Simulation summary

BaPtO₃ [P6₃mc], T = 300 K by r2SCAN => intragrain lattice thermal conductivity along a for a grain size of 100 nm 1.7 W/(m K), lattice thermal conductivity κL of an individual 100 nm crystallite along the b axis 1.7 W/(m K), intragranular κ_lat along the c axis (grain size 100 nm) 21 W/(m K)
KCuGaF6 [P21/c], at 300 K by r2SCAN => intragrain lattice thermal conductivity along a for a grain size of 100 nm 1.3 W/(m K), lattice thermal conductivity κL of an individual 100 nm crystallite along the b axis 0.97 W/(m K), intragranular κ_lat along the c axis (grain size 100 nm) 0.99 W/(m K)
inverse trirutile Cr2WO6 [P42/mnm], at 300 K by r2SCAN+U => intragrain lattice thermal conductivity along a for a grain size of 100 nm 12 W/(m K), lattice thermal conductivity κL of an individual 100 nm crystallite along the b axis 12 W/(m K), intragranular κ_lat along the c axis (grain size 100 nm) 12 W/(m K)
Sr₃Cu₂O₅ [Immm], T = 600 K by r2SCAN => intragrain lattice thermal conductivity along a for a grain size of 100 nm 2.5 W/(m K), lattice thermal conductivity κL of an individual 100 nm crystallite along the b axis 3.5 W/(m K), intragranular κ_lat along the c axis (grain size 100 nm) 2.5 W/(m K)
CuAl₂AsSe₂ [I4̄m2], T = 600 K by r2SCAN => intragrain lattice thermal conductivity along a for a grain size of 100 nm 2.9 W/(m K), lattice thermal conductivity κL of an individual 100 nm crystallite along the b axis 2.9 W/(m K), intragranular κ_lat along the c axis (grain size 100 nm) 1.2 W/(m K)
BiCrWO₆ [P4₂nm], T = 600 K by r2SCAN+U => intragrain lattice thermal conductivity along a for a grain size of 100 nm 2.3 W/(m K), lattice thermal conductivity κL of an individual 100 nm crystallite along the b axis 2.3 W/(m K), intragranular κ_lat along the c axis (grain size 100 nm) 1.7 W/(m K)
SrGe₂B₂O₈ [Pnma], T = 600 K by r2SCAN => intragrain lattice thermal conductivity along a for a grain size of 100 nm 1.7 W/(m K), lattice thermal conductivity κL of an individual 100 nm crystallite along the b axis 2.0 W/(m K), intragranular κ_lat along the c axis (grain size 100 nm) 1.6 W/(m K)
ordered In₀.₅Ga₀.₅Se₀.₅S₀.₅ [P3̄m1], T = 300 K by r2SCAN+rVV10 => intragrain lattice thermal conductivity along a for a grain size of 100 nm 10 W/(m K), lattice thermal conductivity κL of an individual 100 nm crystallite along the b axis 10 W/(m K), intragranular κ_lat along the c axis (grain size 100 nm) 0.69 W/(m K)
La₂MnN₃ [Immm], T = 300 K by r2SCAN => intragrain lattice thermal conductivity along a for a grain size of 100 nm 7.2 W/(m K), lattice thermal conductivity κL of an individual 100 nm crystallite along the b axis 8.4 W/(m K), intragranular κ_lat along the c axis (grain size 100 nm) 5.3 W/(m K)
Ca₃Al₂O₆ [I4/mmm], T = 300 K by r2SCAN => intragrain lattice thermal conductivity along a for a grain size of 100 nm 7.2 W/(m K), lattice thermal conductivity κL of an individual 100 nm crystallite along the b axis 7.2 W/(m K), intragranular κ_lat along the c axis (grain size 100 nm) 3.6 W/(m K)
Zr2TiPd4Sb4 [I-42m], at 600 K by r2SCAN => intragrain lattice thermal conductivity along a for a grain size of 100 nm 2.7 W/(m K), lattice thermal conductivity κL of an individual 100 nm crystallite along the b axis 2.7 W/(m K), intragranular κ_lat along the c axis (grain size 100 nm) 2.2 W/(m K)
Ba7Br2Cl12 [P-6], at 300 K by r2SCAN+rVV10 => intragrain lattice thermal conductivity along a for a grain size of 100 nm 0.38 W/(m K), lattice thermal conductivity κL of an individual 100 nm crystallite along the b axis 0.38 W/(m K), intragranular κ_lat along the c axis (grain size 100 nm) 0.51 W/(m K)